Simulation summary

With HSE06 on r2SCAN geometries, we obtain for In substituting for Si at the 90° Shockley partial in Si (Fd-3m, #227) (Burgers vector 1/6⟨112⟩, line along ⟨110⟩, glide plane (111), core structure: glide set, with the double-period reconstruction, one defect per 15.4 Å of line) (remark: the same calculation in r2SCAN missed its lab check) a binding energy to the dislocation in charge state -1 (positive = attractive) of 0.77 eV and a binding energy to the dislocation in charge state 0 (positive = attractive) of 0.76 eV.